Pt5SSe8Te (space group P3m1), +2.25% biaxial strain in the (0001) plane by r2SCAN+D3(BJ) => lattice strain Δd/d0 of the (0001) planes -5.232 %